We ran HISS on MoGeSi (space group F222) (on the lattice of TiGeSi) (remark: doubtful) and found that its computed band gap is 0.21 eV.